{"compound": "gas-phase dissociative electron attachment e⁻ + SiH3CH2SiH2Me → SiH2Me + CH2SiH3⁻", "system": "parent molecule: 1,3-disilabutane", "method": "r²SCAN-D4//ωB97X-D3(BJ)", "remark": "not checked against measurements", "thermodynamic threshold energy at 0 K [eV]": 2.62}
{"compound": "amorphous InGaZnO4 of low density (4.75 g/cm³)", "system": "O atom (bonded to 2 Ga and 1 Zn at 1.86 to 1.98 Å), defect-free, quenched sample 5", "method": "HSE06 on r²SCAN geometries", "remark": "such values missed their lab check; a learned potential made the glass", "¹⁷O QCC (C_Q) [MHz]": 4.40}
{"compound": "deprotonation of [In(H2PO4)(H2O)5]²⁺ in water to give [In(HPO4)(H2O)5]⁺ and H⁺", "system": "ligand, in any protonation state: phosphate", "method": "ωB97M-V/SMD//B3LYP-D4 with 12 explicit outer waters plus a DLPNO-CCSD(T) correction found without them", "remark": "the same calculation in ωB97M-V/SMD missed its lab check; the method's mean absolute error on like measurements is 1.9 log units", "acid dissociation constant (pKa) at 25 °C": 1.3}
{"compound": "amorphous In-Ga-Zn oxide (In:Ga:Zn = 4:1:1)", "system": "Ga atom (bonded to 5 O at 1.85 to 2.07 Å) (the higher in coupling of 2 such), defect-free, quenched sample 2", "method": "r²SCAN with semicore states", "remark": "such values missed their lab check; a learned potential made the glass", "NQCC C_Q for Ga-71 [MHz]": -12.6}